Computed values

formula & case & theory & remark & migration energy for long-range transport measured from the global-minimum site, charge state +2 [eV] \\
\hline
oxygen vacancy in amorphous In–Ga–Zn–O (In:Ga:Zn = 2:3:1) & 174-atom sample no. 2 & HSE06 (relaxed in HSE06) & a learned potential made the glass; not checked against measurements; corrected for the glass's own relaxation & 1.88 \\